{"formula": "amorphous In-Ga-Zn oxide (In:Ga:Zn = 1:2:1)", "case": "metal with a share of the trapped electrons at an O vacancy (charge 0)", "xc": "HSE06 ΔSCF on r2SCAN geometries", "remark": "not checked against measurements; a learned potential made the glass; some sites include a lasting rearrangement of the glass", "core-level Ga 2p binding-energy shift (relative to its element's mean in the defect-free film, mean over 38 sites where that is Ga) [eV]": -0.35, "core-level Ga 2p binding-energy shift (relative to its element's mean in the defect-free film, lowest of 38 sites where that is Ga) [eV]": -0.83, "core-level Ga 2p binding-energy shift (relative to its element's mean in the defect-free film, highest of 38 sites where that is Ga) [eV]": 0.11, "scatter (1σ) of the core-level Ga 2p binding-energy shift (over 38 sites where that is Ga) [eV]": 0.24, "core-level Ga 2p binding-energy shift (relative to its element's mean in the defect-free film, mean over the 35 sites where it's bonded to 3 O) [eV]": -0.35, "core-level Ga 2p binding-energy shift (relative to its element's mean in the defect-free film, mean over the 3 sites where it's bonded to 4 O) [eV]": -0.37}
{"formula": "amorphous 1:4:1 indium-gallium-zinc oxide", "case": "Ga atom (with a share of the trapped electrons; neighbours O at 1.93, 1.94 and 1.94 Å; nearest metal Ga at 2.42 Å; 5.1 Å from the defect) at an O vacancy holding one H (charge -1; as H on metal; the missing O was bonded to 2 Ga; nearest metals Ga at 1.9 Å, Ga at 2.3 Å, Zn at 2.6 Å, Ga at 2.9 Å and Zn at 3.0 Å)", "xc": "LAK ΔSCF on r2SCAN geometries", "remark": "not checked against measurements; a learned potential made the glass; metals trap two of the electrons, and in HSE06 such forms are almost never as stable as charge +1; without the cell's charged background, about 0.2 eV higher per unit of positive charge", "core-level Ga 2p binding-energy shift (relative to its element's mean in the defect-free film) [eV]": -0.22}